{"formula": "Ca4MgAu", "sg": "F-43m", "case": "neutral missing Mg atom (v_Mg), Mg-rich conditions", "xc": "DFT-r2SCAN", "defect formation energy [eV]": 1.0}
{"formula": "L12 PdCu3", "sg": "Pm-3m", "case": "neutral Pd vacancy, Pd-rich", "xc": "DFT-r2SCAN", "defect formation energy [eV]": 1.8}